Simulation summary

Crystal, Space group, Theory, Shear modulus (Hill average) [GPa], Young's modulus (Hill average) [GPa], Elastic constant C11 [GPa], Elastic constant C12 [GPa], Elastic constant C13 [GPa], Elastic constant C33 [GPa]
Sc5RhAu4, P4/mmm, PET-OMat-S (machine-learned potential), 34.32, 93.19, 136.2, 94.56, 95.79, 137.6